[GGA-PBEsol] V3IrN (Pm-3m) (remark: without LO-TO splitting): highest Γ-point phonon frequency = 741 cm⁻¹